{"formula": "Al2GaN3", "sg": "I-4m2", "case": "at 6 gigapascals", "xc": "PET-OMat-S (machine-learned potential)", "average volume per atom [Å³/atom]": 10.7}
{"formula": "PbSnZn2Mg2O8", "sg": "C2/m", "xc": "HSE12", "calculated E_gap [eV]": 3.46}
{"formula": "CaAl2S4", "sg": "P-42m", "xc": "HSE12", "minimum optical phonon frequency ω_min at the Γ point (imaginary modes negative) [1/cm]": 101.7}
{"formula": "monoclinic Ga2O3", "case": "+2% axial strain in the [010] direction", "xc": "DFT-r2SCAN", "E(ε) − E(0) [meV atom⁻¹]": 3.530, "axial stress under uniaxial loading (tensile positive) [GPa]": 5.320}
{"formula": "GaAg2EuGe", "sg": "I4mm", "xc": "DFT-r2SCAN", "compression modulus [GPa]": 72}
{"formula": "tetragonal YOF", "case": "+3% shear, axes [110] and [001]", "measured": "unstrained YOF (tetragonal, P4/nmm): refractive index 1.682 (at 589 nm, least principal value)", "xc": "HSE06+BSE", "electron–hole binding energy of the lowest direct excitonic state [eV]": 0.999, "energy of the lowest optically active exciton [eV]": 6.124, "refractive index at 589 nm including excitonic effects": 1.894}
{"formula": "Ca2Sr3BaO6", "sg": "C2/m", "xc": "SevenNet-l3i5+D3(BJ) (machine-learned potential)", "ΘD (elastic) [K]": 437.9}
{"formula": "Zn2Pt2YSr", "sg": "P-3m1", "xc": "DFT-r2SCAN", "a [Å]": 4.399, "c lattice constant [Å]": 7.789, "mass density [g/cm^3]": 8.870, "mean nearest-neighbour distance [Å]": 2.756}
{"formula": "AlB2N3", "sg": "Imm2", "case": "at 5 gigapascals", "xc": "HSE06+BSE", "refractive index at 589 nm including excitonic effects": 2.177}
{"formula": "NiTiAs", "sg": "P63/mmc", "case": "lattice fixed to that of HfNiAs", "xc": "MS-PBEl", "net magnetization [μB/atom]": 0.06}
{"formula": "NS", "sg": "P21/c", "xc": "PET-OMat-S+D3(BJ) (machine-learned potential)", "remark": "without LO-TO splitting", "maximum zone-center phonon frequency (no LO-TO splitting) [1/cm]": 976}
{"formula": "Cs3SeO4H", "sg": "P-43m", "xc": "DFT-PBEsol", "low-frequency dielectric constant": 7.3}
{"formula": "RuZrK2O6", "sg": "Fm-3m", "xc": "rev-vdW-DF2+SOC", "electronic DOS in a window of about ±0.2 eV centered on the Fermi energy [states/eV per atom]": 0.491}
{"formula": "SnAu2GeBr6", "sg": "R-3", "xc": "DFT (LDA)", "conduction-band effective mass [m0]": 0.22}
{"formula": "Na2HgSnSe2S2", "sg": "C2", "xc": "SevenNet-0 (machine-learned potential)", "aggregate shear-wave velocity VS [km s⁻¹]": 1.338, "ΘD (elastic) [K]": 144.8}
{"formula": "InPd2Zn", "sg": "Fm-3m", "xc": "DFT-PBEsol", "electronic DOS in a window of about ±0.2 eV centered on the Fermi energy [states/eV per atom]": 0.368, "⟨vF⟩ [10⁵ m/s]": 9.652}